Computed values

gaseous CrOBr3, name: tribromooxochromium by ωB97M-V//ωB97X-D3(BJ) -> weight of Cr-centered 3d orbitals in the relaxed anion's excess-electron orbital 55 %, weight of Br-centered 4p orbitals in the relaxed anion's excess-electron orbital 35 %, weight of O-centered 2p orbitals in the relaxed anion's excess-electron orbital 7 %, excess-electron orbital RMS radius (optimised anion) 1.7 Å